AM05 predicts that GaTi2BaO6 (No. 8) has an electronic DOS in a window of about ±0.2 eV centered on the Fermi energy of 0.325 states/eV per atom, a near-EF spin polarization of 57.63 % and a maximum spin magnetic moment on a single atom of 0.522 μ_B.
DFT (PBEsol) gives Nb2Ta2SiC2 (No. 160) (ε_biax = -1.2% in the (0001) plane) an electronic DOS in a window of about ±0.2 eV centered on the Fermi energy of 0.640 states/eV per atom and an average of the two in-plane principal stresses (tension taken as positive) of -4.216 GPa.
LDA (VWN) predicts that VNi8 (I4/mmm) has an electronic DOS in a window of about ±0.2 eV centered on the Fermi energy of 1.417 states/eV per atom and a maximum spin magnetic moment on a single atom of 0.000 μ_B.
DFT (PBEsol) gives ordered Sn0.5Si0.125Ge0.375 (No. 160) (+1.5% [0001] uniaxial strain) an electronic DOS in a window of about ±0.2 eV centered on the Fermi energy of 0.141 states/eV per atom, a total energy per atom referenced to zero strain of 1.494 meV/atom and an applied uniaxial stress (σ > 0 for tension) of 1.270 GPa.
AM05 predicts that Ti2WZr2C5 (No. 160) (+2% [0001] uniaxial strain) has an electronic DOS in a window of about ±0.2 eV centered on the Fermi energy of 0.240 states/eV per atom.
r²SCAN+D3(BJ)-ATM predicts that AuHf3N (No. 221) has an electronic DOS in a window of about ±0.2 eV centered on the Fermi energy of 0.490 states/eV per atom.
SCAN+rVV10 gives AgRh3Ir2 (No. 156) (+0.75% [0001] uniaxial strain) (remark: doubtful: the cell isn't fully relaxed) an electronic DOS in a window of about ±0.2 eV centered on the Fermi energy of 1.092 states/eV per atom, a total energy per atom referenced to zero strain of 0.738 meV/atom and an applied uniaxial stress (σ > 0 for tension) of 2.196 GPa.
r2SCAN meta-GGA gives W2MoCo3 (Pmm2) (-2.4% biaxial strain in the (010) plane) an electronic DOS in a window of about ±0.2 eV centered on the Fermi energy of 1.065 states/eV per atom, a total energy per atom referenced to zero strain of 11.93 meV/atom and an average of the two in-plane principal stresses (tension taken as positive) of -6.495 GPa.
r2SCAN meta-GGA gives VZrPbSrO6 (No. 216) an electronic DOS in a window of about ±0.2 eV centered on the Fermi energy of 0.342 states/eV per atom, a near-EF spin polarization of 100 % and a maximum spin magnetic moment on a single atom of 0.978 μ_B.
WC gives SnIn6Sr2 (No. 164) (remark: doubtful) an electronic DOS in a window of about ±0.2 eV centered on the Fermi energy of 0.476 states/eV per atom.
DFT-LDA gives CuCo2Nb3 (No. 123) an electronic DOS in a window of about ±0.2 eV centered on the Fermi energy of 0.984 states/eV per atom.
DFT (PBEsol) gives L21 AlCo2Mn (ε_biax = +1.6% in the (110) plane) an electronic DOS in a window of about ±0.2 eV centered on the Fermi energy of 0.552 states/eV per atom, a mean magnitude of the group velocity on the Fermi surface of 1.520 10⁵ m/s, a maximum spin magnetic moment on a single atom of 2.639 μ_B, a total energy per atom referenced to zero strain of 7.495 meV/atom and an average of the two in-plane principal stresses (tension taken as positive) of 6.535 GPa.
r2SCAN meta-GGA predicts that Ti3Ru2Mg3 (P-62m) (on the lattice of Ti3Ru2In3) has an electronic DOS in a window of about ±0.2 eV centered on the Fermi energy of 0.838 states/eV per atom.
GAM gives Mn5Te4 (No. 87) (ferromagnetically ordered) an electronic DOS in a window of about ±0.2 eV centered on the Fermi energy of 0.640 states/eV per atom, a near-EF spin polarization of -59.45 % and a maximum spin magnetic moment on a single atom of 4.234 μ_B.
DFT-LDA gives PdAg3 (P63/mmc) an electronic DOS in a window of about ±0.2 eV centered on the Fermi energy of 0.302 states/eV per atom.
WC predicts that Ge2Si2C (Imm2) has an electronic DOS in a window of about ±0.2 eV centered on the Fermi energy of 0.096 states/eV per atom.
rVV10 gives GeSeTe (No. 71) (under 4.5 GPa pressure) an electronic DOS in a window of about ±0.2 eV centered on the Fermi energy of 0.406 states/eV per atom.
rVV10+SOC predicts that uranium nitride chloride (No. 129) (remark: doubtful) has an electronic DOS in a window of about ±0.2 eV centered on the Fermi energy of 1.105 states/eV per atom.
HSE06 hybrid DFT predicts that Y2CuAl (P4/mmm) has an electronic DOS in a window of about ±0.2 eV centered on the Fermi energy of 0.484 states/eV per atom and a mean magnitude of the group velocity on the Fermi surface of 4.988 10⁵ m/s.
LAK gives TiNi3SiGe (P-6m2) (at 4 GPa) an electronic DOS in a window of about ±0.2 eV centered on the Fermi energy of 0.638 states/eV per atom.
HSE12 gives SrRhIrGe2 (I-4m2) (+1.5% biaxial strain in the (110) plane) an electronic DOS in a window of about ±0.2 eV centered on the Fermi energy of 0.174 states/eV per atom.
r2SCAN meta-GGA gives ordered GaSe0.2S0.8 (No. 71) an electronic DOS in a window of about ±0.2 eV centered on the Fermi energy of 0.392 states/eV per atom.
M06-SX gives PdTa7 (No. 200) an electronic DOS in a window of about ±0.2 eV centered on the Fermi energy of 0.646 states/eV per atom.
rev-vdW-DF2 gives GaSe3 (No. 63) an electronic DOS in a window of about ±0.2 eV centered on the Fermi energy of 0.405 states/eV per atom.